Simulation summary

Q: What does HSE give for K$_3$LuH$_6$ (P2$_1$/c, monoclinic)?
A: The ΔE$_f$ is -0.3 eV atom⁻¹.

Task: estimate the r²SCAN result for GeAs (P6$_3$/m, hexagonal).
Answer: ΔE$_f$ 0.0 eV atom⁻¹

Task: estimate the r2SCAN+rVV10 result for NiZr$_{19}$Br$_{19}$ (R$\bar{3}$, rhombohedral).
Answer: ΔE$_f$ -1.1 eV atom⁻¹

Q: What does r2SCAN+U give for Ni$_{29}$Ir$_2$O$_{32}$ (C2/m, monoclinic)?
A: The ΔE$_f$ is -1.1 eV atom⁻¹.